DFT results

- CrCl3, atomically thin sheet: DFT (LDA) VBM depth below vacuum 6.71 eV